DFT results

[r2SCAN] tetragonal Ag₃Ca₂Sr [P4/mmm, no. 123]: intraband plasma frequency = 5.50 eV, rms Fermi velocity ⟨v_F²⟩^(1/2) = 6.30 ×10⁵ m/s, product of resistivity and mean free path = 11.4 ×10⁻¹⁶ Ω m², smallest intraband plasma frequency = 5.20 eV, largest intraband plasma frequency = 5.65 eV, best-axis ρλ = 10.9 ×10⁻¹⁶ Ω m²
[r2SCAN] tetragonal NiVCaP₂ [I4̄m2, no. 119]: intraband plasma frequency = 2.21 eV, rms Fermi velocity ⟨v_F²⟩^(1/2) = 3.13 ×10⁵ m/s, product of resistivity and mean free path = 32.9 ×10⁻¹⁶ Ω m², smallest intraband plasma frequency = 2.11 eV, largest intraband plasma frequency = 2.26 eV, best-axis ρλ = 32.5 ×10⁻¹⁶ Ω m²